Simulation summary

Calculations on P4O3S6 in P21/m with r²SCAN+rVV10 yield a lattice energy of 119.5 kJ mol⁻¹.

With r²SCAN, we obtain for LaCu3 in P63/mmc a volumetric mass density of 7.27 g/cm³, an energy above the convex hull of competing phases of 84 meV per atom, a cohesion energy of 3.98 eV/atom and a density of states at the Fermi level of 0.65 per eV per atom.

With r²SCAN+rVV10, averaged at 300 K, we obtain for Sr2CaTi3O9 in P4/mmm an average hole effective mass of 1.85 m_e.

With r²SCAN, we obtain for the (21-31) surface of Ca2RuZn3 in R-3m a work function φ of 3.05 eV.

With r²SCANh, we obtain for SrMg7Al16Ge8N32 in I-42m an atomic volume of 11.2 Å³/atom.

With r²SCAN, we obtain for the (100) surface of Ag2CdGeTe2Se2 in C2 (remark: on (100), next to Ag and Se) a H2 dissociation barrier starting from the gas-phase molecule at the r2SCAN level of 1.636 eV, a final-state energy for H2 dissociation onto adjacent sites (r2SCAN) of 1.49 eV and a H2 dissociation TS energy (r2SCAN) of 1.64 eV.

With r²SCAN, we obtain for HfV2Al4 in I4/mmm a computed E_g of 0.00 eV.

With a hydrogen-like model (on r²SCAN+rVV10's band mass), we obtain for the point defect Li_Ge in Sc2GeTe4 in C2/m (remark: a hydrogen-like estimate) an E_A − E_V of 0.00 eV and a deepest defect level measured from the nearest band edge of 0.00 eV.